| Compound | System | Theory | Result |
|---|---|---|---|
| intermediate in the aqueous cleavage of the Ge-Ge bond of GeH2-Ge on an edge of a ten-atom cage cut from germanium and capped with H, as on a (100) face (a cluster model of germanium) by OH⁻ | 3 further explicit waters, etchant at 1 mol/L, direct path with no adduct; at this point: with the bond broken and a new group on the center | B3LYP-D4/C-PCM | distance between the central Ge and the leaving Ge 4.450 angstrom; new Ge–O bond length 1.841 angstrom; angle subtended at the central atom by the added group and the leaving group 42 ° |
| second intermediate in the aqueous cleavage of the Ge-Ge bond of Ge(OH)2F-GeH3 (a cluster model of germanium) by water | 3 further explicit waters, in pure water, associative path; at this point: with the bond broken and a new group on the center | B3LYP-D4/C-PCM | distance between the central Ge and the leaving Ge 3.938 angstrom |
| first intermediate in the aqueous cleavage of the Ge-Ge bond of Ge(OH)F2-GeH3 (a cluster model of germanium) by F⁻ | 3 further explicit waters, etchant at 1 mol/L, associative path; at this point: adduct | B3LYP-D4/C-PCM | distance between the central Ge and the leaving Ge 2.458 angstrom |
| fourth transition state in the aqueous cleavage of the Ge-Ge bond of Ge(OGeH3)3-GeH3 (a cluster model of germanium under its native oxide) by F⁻ | 3 further explicit waters, etchant at 1 mol/L, associative path; at this point: H transfer | B3LYP-D4/C-PCM | distance between the central Ge and the leaving Ge 4.219 angstrom; magnitude of the imaginary wavenumber 1242 cm-1 |